Simulation summary

Formula, Space group, Method, net magnetization [μ_B/atom]
intermetallic Sc5NiSn3, P6_3/mcm, DFT (r2SCAN), 0.00